Simulation summary

Q: What does ωB97X-D3(BJ) give for gaseous SeF3 (name: selenium trifluoride)?
A: The shortest Se-F distance (center to ligand) is 1.705 Å, the longest Se-F distance (center to ligand) is 1.793 Å, the smallest F-Se-F angle is 86 degrees and the largest F-Se-F angle is 164 degrees.